| Formula | Symmetry | Functional | Electronic DOS at the Fermi energy [per eV per atom] |
|---|---|---|---|
| La₂IrPdP₂O₂ | P4̄m2 | r2SCAN | 0.44 |
| YCoC | P4/mmm | r2SCAN | 0.34 |
| Mg₅InBi₄ | C2/m | r2SCAN+rVV10 | 0.15 |
| Y₅AsSe₅ | C2/m | r2SCAN+rVV10 | 0.28 |
| Y₂Sc₆Zr | P6̄2m | r2SCAN | 1.20 |
| Y₂Co₂Cu | C2/c | r2SCAN | 0.52 |
| LiRh3 | Imm2 | r2SCAN | 0.80 |
| ZrRuRhPt | Pmmm | r2SCAN | 0.87 |